| Crystal | Symmetry | System | Method | Remark | Result |
|---|---|---|---|---|---|
| cubic niobium | No. 229 | substitutional Os | PBEsol + defect scattering theory | - | residual resistivity in the dilute limit 1.43 μΩ cm per at.% |
| reduced-density amorphous InGaZnO4 (ρ = 4.75 g cm⁻³) | - | O atom (bonded to 1 Ga and 3 Zn; 3.27 Å from the defect) at interstitial H (charge +1; as a hydroxyl; nearest metals Ga at 2.4 Å, Ga at 2.6 Å, Zn at 2.7 Å, Zn at 2.9 Å and In at 3.2 Å) | HSE06 on r2SCAN geometries | such values missed their lab check; a learned potential made the glass | quadrupole coupling C_Q of ¹⁷O -2.23 MHz |
| diamond cubic silicon | No. 227 | substitutional S next to the O interstitial, charge +1, spin 1/2, about C1 symmetry, nucleus: O with 2 Si at 1.60 to 1.64 Å, part of the defect, 3.88 Å from the atom with the most spin | HSE06 | - | principal ¹⁷O hyperfine value (smallest in size) -0.06 MHz; principal ¹⁷O hyperfine value (middle in size) 0.11 MHz; principal ¹⁷O hyperfine value (largest in size) -1.42 MHz; core-polarization part of the isotropic ¹⁷O hyperfine coupling 0.31 MHz |
| HfO2 (Pca2₁) doped with Si at 6.25% of the cation sublattice | - | (111) film at -1% biaxial strain, one quasi-random Hf30Si2O64 cell, uniform polarization reversal with oxygen crossing the cation planes, through Pbcm | HSE06 on r2SCAN+rVV10 geometries | - | theoretical band gap (at the transition state) 5.75 eV |
| B in an interstitial site at the Si-terminated CoSi2(111)–Ti(0001) coincidence boundary | - | one solute atom per 0.86 nm², matched at 7:12 surface cells, rotated by 10.9°, Ti strained by -2.2% and -2.2% | RPBE | the same calculation in r2SCAN missed its lab check; an idealized interface, with no sites tried inside the Ti; the partner has distorted; the fracture surfaces are metastable; the interface was relaxed in a higher electronic state; the conductor would break within itself first | Rice-Wang change in the work of separation per solute atom (negative if embrittling) (solute on the Ti fracture surface) -0.22 eV |
| the gas-phase dissociation Sn(CH2tBu)Cl3 → Sn(CH2tBu)Cl2 + Cl | - | - | PBE0-D3(BJ)//ωB97X-D3(BJ) | not checked against measurements | bond dissociation energy at 0 K 3.69 eV |
| Si0.5Ge0.5(100)-(2×1), with one Cl on each dimer atom, after replacing 3.3 Cl per nm² by F | - | reaction Cl(surface) + HF(g) → F(surface) + HCl(g), 1.23 nm² cell | RPA@PBEsol//r2SCAN+rVV10 | r2SCAN+rVV10 missed its lab check on metals; one random arrangement of the alloy | mean reaction energy (from zero up to this coverage) -0.14 eV |
| interstitially incorporated N2 molecule in amorphous gallium-zinc oxide (Ga:Zn molar ratio of 2:1) | - | at a site beside a void where it rests at charge 0 as an N2 molecule, with N bonded to no metal, and N bonded to no metal, Fermi level at the conduction band minimum, against N2 gas | HSE06 (relaxed in HSE06) | a learned potential made the glass; not checked against measurements; without dispersion; one site in one model | formation energy (charge 0) 0.54 eV |
| wurtzite aluminum nitride | No. 186 | B replacing Al next to O replacing N, charge -1, atom: B with 3 N at 1.66 to 1.69 Å and 2 Al at 2.19 to 2.20 Å, part of the defect | r2SCAN | - | Bader charge of B (ground state) 0.76 e |
| gaseous TiCl3Br | - | name: bromotrichlorotitanium | PBE0-D3(BJ)//ωB97X-D3(BJ) | not checked against measurements | adiabatic ionization energy 10.66 eV; vertical electron affinity 2.36 eV; adiabatic electron affinity 2.87 eV; anion vertical detachment energy 3.28 eV |
| gas-phase dissociation Zn(OSiMe3)2 → Zn(OSiMe3) + OSiMe3 | - | - | B2GP-PLYP-D3(BJ)//ωB97X-D3(BJ) | not checked against measurements | bond dissociation energy at 0 K 4.51 eV |
| W(NtBu)2(NMe2)2 adsorbed on bare Ru(0001) | - | coverage 0.63 per nm², intact | rev-vdW-DF2 | the same calculation in r2SCAN+rVV10 missed its lab check; partly dissociated, with a bond stretched by over 18%; at best metastable, as a reacted form is lower in r2SCAN+rVV10 | adsorption energy (negative if bound) -3.33 eV |
| gas-phase DI channel e⁻ + ReOF5 → 2e⁻ + ReF5⁺ + O | - | - | PBE0-D3(BJ)//ωB97X-D3(BJ) | not checked against measurements | thermochemical threshold energy at 0 K 15.05 eV |
| gas-phase electron-impact dissociative ionization e + ZrCl(OH)3 → ZrCl(OH)2⁺ + OH + 2e | - | - | CCSD(T)//ωB97X-D3(BJ) | not checked against measurements | thermochemical threshold energy at 0 K 12.35 eV |
| an O vacancy near the interface of SiO2 on the polar faces of GaN | - | 5.8 Å into the amorphous SiO2 from interface 1, the Ga face, (0001), of GaN against SiO2, at a site bonded to 2 Si, Fermi level at the VBM of GaN, against O2 molecules | HSE06 | one site in one model; not converged with the cell's size; not checked against measurements | formation energy (charge +2) 1.25 eV |
| the gas-phase dissociation Al(CF3)2⁻ → Al(CF3) + CF3⁻ | - | - | ωB97M-V//ωB97X-D3(BJ) | not checked against measurements | dissociation energy at 0 K 2.38 eV |